rev-vdW-DF2//r²SCAN+rVV10 predicts that trichloro(propyl)silane adsorbed on amorphous SiO₂ with 4.1×10¹⁴ OH/cm² (1.45 nm² cell) (remark: not checked against measurements; one patch of a glass that a learned potential made; the slab has a lower form) has a molecular ΔE_ads (negative for binding) of -0.78 eV. r²SCAN+rVV10 predicts that bis(cyclopentadienyl)dimethylhafnium adsorbed on a full inhibitor layer of bis(dimethylamino)dimethylsilane (bound by SiMe2(NMe2)2 → SiC4H12N* + C2H6N*; 1.3 per nm²), less one molecule per cell, on bare W(110) (1.48 nm² cell) (remark: not checked against measurements) has a molecular ΔE_ads (negative for binding) of -1.92 eV.